Calculated properties

Formula & Symmetry & Case & Method & Remark & Overall reaction energy per atom removed [eV] \\
\hline
bulk solid CdF$_2$ & Fm-3m & etch reaction CdF2(s) + 2 CH3OH(g) → Cd(OCH3)2(g) + 2 HF(g) & RPBE//r²SCAN+rVV10 & only r2SCAN+rVV10 has a lab check's verdict & 2.39 \\
CoCl$_2$(10$\bar{1}$4) with a single CoCl$_2$ unit added & - & reaction Co* + 2 Cl* + 2 HCOOH(g) → Co(HCOO)2(g) + 2 HCl(g) at the added Co atom (originally bonded to 4 Cl), 1.49 nm² cell & HSE06-D3(BJ)//r²SCAN+rVV10 & r2SCAN+rVV10 missed its lab check on which materials etch & 1.84 \\